First-principles data

Compound & System & Method & Al 3p character of the excess-electron orbital in the relaxed anion [%] & Al 3s character of the excess-electron orbital in the relaxed anion [%] & Cl 3p character of the excess-electron orbital in the relaxed anion [%] & Proportion of the additional electron's orbital in the relaxed negative ion not described by the free atoms' occupied shells [%] & r_rms (added-electron orbital, anion at its optimized geometry) [Å] \\
\hline
gaseous AlCl2(hmds) & name: (bis(trimethylsilyl)amido)dichloroaluminium & ωB97M-V//ωB97X-D3(BJ) & 36 & 32 & 15 & 7 & 2.0 \\